First-principles data

Calculations on C1 Mn6 Sn2 (No. 225) with DFT-r2SCAN yield an enthalpy of formation of -0.08 eV/atom.
Calculations on the (001) surface of CaAl3 (Cmcm) with DFT-r2SCAN yield an E_surf of 0.71 J/m^2.